First-principles data

Ti<sub>6</sub>N (space group P-31m) / HSE06 hybrid DFT (remark: without LO-TO splitting) / highest phonon wavenumber at q = 0 (without LO–TO splitting) 561 cm⁻¹
Al<sub>5</sub>PSb<sub>4</sub> (space group R3m), at 3 GPa / DFT-LDA / theoretical band gap E<sub>g</sub> 0.27 eV
In<sub>4</sub>BSb<sub>5</sub> (space group Imm2) / DFT (PBEsol) / theoretical band gap E<sub>g</sub> 0.00 eV
GaSc<sub>3</sub>N<sub>4</sub> (space group Cmmm) / DFT (PBEsol) / average volume per atom 10.8 Å³/atom